| Formula | Symmetry | Case | Functional | Remark | Largest spin moment on one atom [μB] |
|---|---|---|---|---|---|
| K2MgMnF6 | C2/m, monoclinic | - | HSE03 | - | 4.286 |
| ScBi2FeO6 | R3, rhombohedral | - | vdW-DF-C09 | - | 3.991 |
| Eu3Zn6As4P2 | C2/m, monoclinic | - | DFT-r2SCAN | - | 6.786 |
| EuAl4 | I4/mmm, tetragonal | (100) face, 4.3 Å thin film | DFT (LDA) | - | 6.814 |
| InAs | P3m1, trigonal | neutral In vacancy, calculated in a cell of 36 atoms | DFT-PBEsol | - | 0.052 |
| MgMnGe | - | (001) slab, ≈13 Å thick, Mg → Ga substitution at the outermost Mg sites | DFT-PBEsol | - | 2.189 |
| ordered Hf0.25Zr0.75O2 | I-42m, tetragonal | Nb incorporated on the Zr sublattice (site 1 of 2), substituted fraction x = 1/12 | DFT-PBEsol | doubtful: differences from other cells or methods may come from unequal k-meshes, smearings or other settings | 0.431 |
| Pb5Sn3Se8 | P2/m | neutral Se vacancy (site 3 of 5), 32-atom cell | HSEsol | - | 0.000 |